Crystal & Space group & Case & Method & Remark & Result \\
\hline
Al8Cu4Lu & I4/mmm & -0.5% equibiaxial strain in (001) & r²SCAN & - & electronic density of states near the Fermi level (within about 0.4 eV) 0.236 states/eV per atom; strain energy Es 0.709 meV atom⁻¹; average in-plane normal stress (+ tensile, − compressive) -1.287 GPa \\
VZr2TaSi4 & Pmm2 & - & GGA-PBE & - & average volume per atom 16.5 Å^3/atom \\
Al3As2Sb & I-4m2 & - & PET-MAD-S 1.6 (machine-learned potential) & without LO-TO splitting & maximum zone-center phonon frequency (no LO-TO splitting) 368 cm⁻¹ \\
K3SbS4 & I-43m & - & r²SCAN & - & theoretical density 2.622 g cm⁻³; mean nearest-neighbour (NN) spacing 2.662 Å; a 7.748 Å; average distance from the K site to its 4 nearest neighbors 3.166 Å \\